Computed values

TiSiS$_2$ [#25] | rev-vdW-DF2 | lattice constant a: 3.302 angstrom | unit-cell parameter b: 3.355 angstrom | c: 6.327 angstrom | theoretical density: 3.318 g/cm³ | mean nearest-neighbour distance: 2.470 angstrom